Calculated properties

Crystal	Space group	Case	Functional	Calculated band gap [eV]
AgInPCl	P-6m2	at 2 GPa	rVV10	0.00